Calculations on Y4Sb3 in I-43d with r²SCAN+rVV10 yield an average second-order on-site IFC of Y atoms of 88 N/m and an average second-order on-site IFC of Sb atoms of 106 N/m.
Calculations on AgTiF5 in No. 71 with r²SCAN with spin–orbit coupling yield a Seebeck coefficient at zero doping and T = 900 K of -68 μV/K.
Calculations on electrons in alpha'-Sr2SiO4 in Pnma with HSE06 with spin–orbit coupling yield a 600 K Seebeck coefficient when doped to 1e+18 carriers per cubic centimeter of -476 μV/K, a 600 K Seebeck coefficient when doped to 1e+19 carriers per cubic centimeter of -281 μV/K and a 600 K Seebeck coefficient when doped to 1e+20 carriers per cubic centimeter of -111 μV/K.
With r²SCAN+rVV10, we obtain for silver tetrachloroaurate in No. 15 a calculated direct band gap with SOC of 0.74 eV.
Calculations on TbBS3 in No. 33 (300 K) with r2SCAN yield a phonon frequency at which cumulative κ_lat reaches 50% of the total of 42 cm^-1 and a phonon frequency at which cumulative κ_lat reaches 90% of the total of 80 cm^-1.
Calculations on PbBi2S4 in Pnma with r²SCAN+rVV10 yield a F_vib(50 K) of 24 meV per atom, a F_vib(100 K) of 18 meV per atom, a F_vib(200 K) of -8 meV per atom, a F_vib(298 K) of -45 meV per atom, a F_vib(600 K) of -202 meV per atom and a F_vib(1000 K) of -469 meV per atom.
With r2SCAN, we obtain for Ba2EuNbO6 in No. 15 (300 K) a cubic force at classical thermal amplitudes (% of harmonic) of 16, a Γ_4ph as a percentage of Γ_total for heat-carrying phonons of 19 and a 100 × κ_C/(κ_P + κ_C) of 35.
With r²SCAN+U and HSE06, we obtain for iron(II) diphosphate in No. 14 a high-frequency relative permittivity of 3.00, an ionic contribution to the dielectric constant of 6.48, a n of 1.73, a double refraction of 0.020, a reflectance R (hν < E_g) of 0.072 and an electronic polarisability of 11.7 Å³ per formula unit.
With r²SCAN+rVV10, we obtain for InTeI in No. 14 a mass-specific isochoric heat capacity at 298 K of 0.198 J/(g K).
Calculations on MgCdTe2 in No. 156 with r²SCAN+rVV10 and r²SCAN yield a maximum thickness-shear electromechanical coupling coefficient k² of 1.5 %, a maximum clamped-film piezoelectric constant e_31,f of 0.19 C m⁻² and an energy harvesting figure of merit in the optimum orientation of 0.5 GPa.
With r2SCAN, we obtain for La2O2(O2) in No. 12 (600 K) a κ_ph of 4.3 W m⁻¹ K⁻¹, a lattice thermal conductivity without isotope scattering of 4.3 W m⁻¹ K⁻¹, a lattice thermal conductivity κ_L for 100 nm grains of 3.3 W m⁻¹ K⁻¹, a thermal diffusivity of the lattice of 1.7 mm²/s, a ρc_v of 2.54 MJ/(m³ K) and an anharmonic linewidth/frequency (heat-capacity-weighted, %) of 5.9.
Calculations on valence-band holes in gamma-tristrontium tungstate with r²SCAN with spin–orbit coupling (remark: The holes are so heavy that they may hop rather than move in bands, which the calculation assumes) yield a maximum power factor divided by relaxation time at 300 K of 1.1 ×10¹⁰ W/(m K² s), a maximum power factor divided by relaxation time at 600 K of 1.1 ×10¹⁰ W/(m K² s) and a maximum power factor divided by relaxation time at 900 K of 1.3 ×10¹⁰ W/(m K² s).
Calculations on In2HfF6 in No. 164 with r²SCAN and r²SCAN+rVV10 (remark: has imaginary modes) yield a highest polar longitudinal optical phonon frequency of 601 cm^-1.
With r²SCAN+rVV10 and r²SCAN, we obtain for InGeS3 in No. 12 a band center of the strongest IR absorption of 320 cm^-1, an intensity of the strongest infrared line of 343 km/mol, an IR intensity summed over all modes of 1724 km/mol and a highest polar longitudinal optical phonon frequency of 414 cm^-1.
Calculations on ZnWN2 in No. 194 (300 K) with r2SCAN yield a κ_lat (a axis) of 22 W m⁻¹ K⁻¹, a κ_lat (b axis) of 22 W m⁻¹ K⁻¹ and a lattice thermal conductivity along the c axis of 6.9 W m⁻¹ K⁻¹.
Calculations on Mg2Nb2O7 in No. 12 with r2SCAN yield a distance to the convex hull of 65 meV per atom, a cohesive energy per atom of 6.22 eV per atom and a theoretical density of 3.88 g/cm3.
With r²SCAN with spin–orbit coupling, we obtain for electron carriers in B3 zinc monoxide a maximum power factor divided by relaxation time at 300 K of 1.7 ×10¹⁰ W/(m K² s), a maximum power factor divided by relaxation time at 600 K of 4.7 ×10¹⁰ W/(m K² s) and a maximum power factor divided by relaxation time at 900 K of 8.6 ×10¹⁰ W/(m K² s).
With r²SCAN+U, we obtain for YCr(BO3)2 in No. 148 a magnetization M of 0.30 Bohr magnetons per atom.
With r2SCAN, we obtain for double perovskite strontium magnesium molybdenum oxide in No. 14 (600 K) a κ_lat (a axis) of 1.8 W m⁻¹ K⁻¹, a κ_lat (b axis) of 1.8 W m⁻¹ K⁻¹ and a lattice thermal conductivity along the c axis of 1.6 W m⁻¹ K⁻¹.
With HSE06 with spin–orbit coupling, we obtain for electrons in SrYCuSe3 in Cmcm a maximum power factor divided by relaxation time at 300 K of 3.7 ×10¹⁰ W/(m K² s), a maximum power factor divided by relaxation time at 600 K of 10 ×10¹⁰ W/(m K² s) and a maximum power factor divided by relaxation time at 900 K of 19 ×10¹⁰ W/(m K² s).
With r2SCAN, we obtain for M'-erbium orthotantalate (600 K) an upper cut-off frequency enclosing 50% of the integrated spectral thermal conductivity κ(ω) for 100 nm grains of 83 cm^-1 and an upper cut-off frequency enclosing 90% of the integrated spectral thermal conductivity κ(ω) for 100 nm grains of 466 cm^-1.
Calculations on BaV2F12 in C2 with r²SCAN+rVV10 and r²SCAN yield an elastic stiffness C46 of -0.4 GPa.
Calculations on strontium pyroniobate in No. 63 with r2SCAN yield a mean ε_∞ of 4.51.
Calculations on holes in Zn2SiSe4 in I-42m with r²SCAN with spin–orbit coupling yield a 300 K Seebeck coefficient when doped to 1e+18 carriers per cubic centimeter of 638 μV/K, a 300 K Seebeck coefficient when doped to 1e+19 carriers per cubic centimeter of 443 μV/K, a 300 K Seebeck coefficient when doped to 1e+20 carriers per cubic centimeter of 268 μV/K and a 300 K Seebeck coefficient when doped to 1e+21 carriers per cubic centimeter of 132 μV/K.